DFT results

adsorbed HBr on amorphous HfO₂ at an OH coverage of 6.7 groups per nm², molecularly adsorbed at 0.84 per nm² / HSE06-D3//r2SCAN+rVV10 (remark: not checked against measurements; one small patch, and a learned potential made the glass; at best metastable, as a reacted form is lower in r2SCAN+rVV10) / adsorption energy (negative if bound) -0.51 eV
Si2Cl6 adsorbed on TiN(111), with a full layer of NH in the places of the next N, coverage 1.08 per nm², intact / vdW-DF2 (remark: not checked against measurements; an idealized termination) / adsorption energy (negative if bound) -0.51 eV
EtNH2 adsorbed on Ru(0001), with a quarter layer of O in hcp hollows (2×2), molecularly adsorbed at 0.99 per nm² / vdW-DF2 (remark: not checked against measurements) / adsorption energy (negative if bound) -1.34 eV
SiMe4 adsorbed on hydroxylated monoclinic ZrO2(-111), with 4.5 bridging OH per nm², molecularly adsorbed at 0.75 per nm² / rev-vdW-DF2//r2SCAN+rVV10 (remark: not checked against measurements) / adsorption energy (negative if bound) -0.48 eV
adsorbed H₂O on unpassivated Si(100) with a p(2×2) buckled-dimer reconstruction, molecularly adsorbed at 0.85 per nm² / RPA@PBEsol//r2SCAN+rVV10 (remark: the same calculation in CCSD(T)-corrected RPA+rSE missed its lab check) / adsorption energy (negative if bound) -0.71 eV
NH₃ adsorbed on 4H-SiC(0001) with monolayer OH termination of the top Si atoms, molecularly adsorbed at 1.02 per nm² / RPA+rSE@PBEsol//r2SCAN+rVV10 (remark: not checked against measurements; an idealized termination) / adsorption energy (negative if bound) -0.42 eV
CH2CCH2 adsorbed on N-terminated ε-TaN(10-11) / optB88-vdW//rev-vdW-DF2 (remark: the same calculation in rev-vdW-DF2 missed its lab check) / adsorption energy (negative if bound) -3.39 eV / formation energy (against CH4(g) and H2(g)) 1.25 eV
SiMe3Cl adsorbed on hydroxylated anatase TiO2(001), with 4.7 terminal OH per nm², molecularly adsorbed at 0.78 per nm² / HSE06-D3//r2SCAN+rVV10 (remark: not checked against measurements; the real surface's reconstruction is left out) / adsorption energy (negative if bound) -0.76 eV
CH₂CCHCCH adspecies on the Al termination of RuAl(100) / optB88-vdW//rev-vdW-DF2 (remark: the same calculation in rev-vdW-DF2 missed its lab check) / adsorption energy (negative if bound) -2.90 eV / formation energy (against CH4(g) and H2(g)) 6.34 eV
Ni(PF3)4 adsorbed on Al/Ni-terminated NiAl(110) precovered with 21.9 Ni per nm², 1.64 nm² cell / rev-vdW-DF2 (remark: this method missed its lab check on clean surfaces; the program warned about an electronic state) / adsorption energy (negative if bound) -0.52 eV / change in adsorption energy from the clean surface (positive if weaker) -0.07 eV
N2O adsorbed on a free monolayer of h-BN, coverage 0.74 per nm², intact / HSE06-D3//r2SCAN+rVV10 (remark: not checked against measurements) / adsorption energy (negative if bound) -0.16 eV
ZrCl₄/fluorinated w-ZnO(101̄0) (11.9 F nm⁻²), molecularly adsorbed at 0.75 per nm² / HSE06-D3//r2SCAN+rVV10 (remark: not checked against measurements; the surface is metastable, as it has a lower form; at best metastable, as a reacted form is lower in r2SCAN+rVV10; a bond of the surface opens) / adsorption energy (negative if bound) -2.14 eV
SiH₄* on Si-terminated tetragonal MoSi₂(112) precovered with 16.9 Si*/nm², 1.24 nm² surface supercell / optB88-vdW//rev-vdW-DF2 (remark: the same calculation in rev-vdW-DF2 missed its lab check on clean surfaces; the surface itself rearranges; the layer rearranges into a lower form than its reference; the layer has a lower arrangement that the search missed) / adsorption energy (negative if bound) -0.33 eV / change in adsorption energy from the clean surface (positive if weaker) -0.06 eV
adsorbed SiI₄ on amorphous SiO₂ at an OH coverage of 4.1 groups per nm², molecularly adsorbed at 0.69 per nm² / ωB97M-V//r2SCAN+rVV10 (remark: the same calculation in r2SCAN+rVV10 missed its lab check; one small patch, and a learned potential made the glass; the surface is metastable, as it has a lower form) / adsorption energy (negative if bound) -0.89 eV
pyridine adsorbed on bare CoSi2(111), ending in a Si-Co-Si trilayer, molecularly adsorbed at 0.91 per nm² / r2SCAN+rVV10 (remark: not checked against measurements) / adsorption energy (negative if bound) -1.43 eV
atomic Cl on the (101̄0) surface of AlN whose topmost Al and N atoms each carry one OH and one H, respectively, coverage of 1.08 nm⁻² / r2SCAN+rVV10 (remark: not checked against measurements; the surface is metastable, as it has a lower form) / adsorption energy (negative if bound) -0.85 eV / adsorption energy (against half a free Cl2 molecule) 0.46 eV
surface-bound AlCl₂I on aluminum-terminated θ-CuAl₂(001) / optB88-vdW//rev-vdW-DF2 (remark: the same calculation in rev-vdW-DF2 missed its lab check) / adsorption energy (negative if bound) -2.09 eV / formation energy (against Al(s), HCl(g), HI(g) and H2(g)) -5.25 eV
SiH₃I adspecies on the Si termination of Mo₃Si(110) / RPBE//rev-vdW-DF2 (remark: the same calculation in rev-vdW-DF2 missed its lab check; some starts fell apart, so it may be short-lived) / adsorption energy (negative if bound) -0.94 eV / formation energy (against SiH4(g), HI(g) and H2(g)) -1.56 eV
acetic acid adsorbed on bare rutile SnO2(110), molecularly adsorbed at 0.78 per nm² / rev-vdW-DF2//r2SCAN+rVV10 (remark: depends on the slab's thickness; at best metastable, as a reacted form is lower in r2SCAN+rVV10) / adsorption energy (negative if bound) -1.26 eV
fluorine adatom on fluorine-precovered molybdenum (110) (10.7 × 10¹⁴ preadsorbed atoms/cm²), 1.12 nm² surface supercell / rev-vdW-DF2 (remark: this method missed its lab check on clean surfaces; the layer rearranges into a higher form than its reference, and a lower one may exist; the layer has a lower arrangement that the search missed) / adsorption energy (negative if bound) -4.99 eV / change in adsorption energy from the clean surface (positive if weaker) 0.20 eV
acetone adsorbed on fluorinated α-Al2O3(0001), with 15.3 bridging F per nm², coverage 0.73 per nm², intact / HSE06-D3//r2SCAN+rVV10 (remark: not checked against measurements) / adsorption energy (negative if bound) -0.35 eV
Rh(EtCp)(chd) adsorbed on Rh(211), chd: 1,3-cyclohexadiene / rev-vdW-DF2 (remark: this method missed its lab check) / adsorption energy (negative if bound) -3.63 eV / formation energy (against Rh(s), CH4(g) and H2(g)) 10.09 eV
CF₂ on H-terminated Si₀.₅Ge₀.₅(100)-(2×1), with one H per dimer atom, molecularly adsorbed at 0.82 per nm² / ωB97M-V//r2SCAN+rVV10 (remark: not checked against measurements; one random arrangement of the alloy; at best metastable, as a reacted form is lower in r2SCAN+rVV10) / adsorption energy (negative if bound) -0.21 eV
TiCl₄ adsorbed on Co(0001) bearing a monolayer H overlayer in fcc hollows, molecularly adsorbed at 1.19 per nm² / vdW-DF2 (remark: not checked against measurements) / adsorption energy (negative if bound) -0.42 eV
AlCl3 adsorbed on Ge(100)-(2×1), with one OH and one H on each dimer, and every OH on the same side of the row, coverage 0.78 per nm², intact / HSE06-D3//r2SCAN+rVV10 (remark: not checked against measurements; counts from the monomer, though the vapour can be largely dimers) / adsorption energy (negative if bound) -2.43 eV
adsorbed C₂H₄ on amorphous InGaZnO₄ at an OH coverage of 6.9 groups per nm², molecularly adsorbed at 0.86 per nm² / HSE06-D3//r2SCAN+rVV10 (remark: not checked against measurements; one small patch, and a learned potential made the glass; the surface is metastable, as it has a lower form; a bond of the surface opens) / adsorption energy (negative if bound) -0.79 eV
SiHBr₃ adsorbate on the Si termination of HfSi(210) (axis convention b < c < a) / rev-vdW-DF2 (remark: this method missed its lab check; some starts fell apart, so it may be short-lived) / adsorption energy (negative if bound) -2.06 eV / formation energy (against HBr(g), SiH4(g) and H2(g)) -4.35 eV
CoCp2 adsorbed on Co/Si-terminated CoSi(100) precovered with 20.5 Co per nm², 1.56 nm² surface supercell / r2SCAN+rVV10//rev-vdW-DF2 (remark: the same calculation in rev-vdW-DF2 missed its lab check on clean surfaces; the energy of spin polarization is rev-vdW-DF2's; it may split as it lands; the slab's lower magnetic state isn't used) / adsorption energy (negative if bound) -1.95 eV
c-CH₂CHCHCH₂CHCHCHCH/Cu(111) / RPBE//rev-vdW-DF2 (remark: the same calculation in rev-vdW-DF2 missed its lab check) / adsorption energy (negative if bound) 1.03 eV / formation energy (against CH4(g) and H2(g)) 11.52 eV
HMe-amd adsorbed on Sc/Si-terminated ScSi(010) (axes c < a < b), HMe-amd: N,N'-dimethylacetamidine / rev-vdW-DF2 (remark: this method missed its lab check; the program warned about an electronic state) / adsorption energy (negative if bound) -1.67 eV / formation energy (against CH4(g), NH3(g) and H2(g)) 2.88 eV
SiH₃I adspecies on the Si termination of TaSi₂(101̄2) / rev-vdW-DF2 (remark: this method missed its lab check) / adsorption energy (negative if bound) -0.42 eV / formation energy (against SiH4(g), HI(g) and H2(g)) -1.07 eV
Zr(NEtMe)4 adsorbed on fluorinated β-Ga2O3(010), with 2.9 terminal F and 8.7 bridging F per nm², molecularly adsorbed at 0.49 per nm² / r2SCAN+rVV10 (remark: not checked against measurements; the surface is metastable, as it has a lower form; a bond of the surface opens) / adsorption energy (negative if bound) -3.67 eV